First-principles data

When Fe3Al (Fm-3m) (at 5 GPa) is calculated with WC, the density of states within about 0.2 eV of the Fermi level is 0.935 states/eV per atom, the mean Fermi velocity is 2.237 10⁵ m/s, the spin polarisation near the Fermi level is -19.99 % and the largest spin moment on one atom is 2.287 μB. When Fe3Al (Fm-3m) at ambient pressure is measured, the ordered moment is 2.2 μB (for Fe, Fe_I site with eight Fe neighbours, ordered compound).
We ran DFT (PBE) on Cu2TaNbS6 (Pmc21) and found that its formation energy is -0.76 eV/atom.
We ran DFT (PBEsol) on BaPbSn2O6 (Pmm2) and found that its electron effective mass is 0.23 m_e.
When ZrTi9Ge6 (Amm2) (+1.6% biaxial strain in the (010) plane) is calculated with vdW-DF-cx, the density of states within about 0.4 eV of the Fermi level is 0.757 states/eV per atom.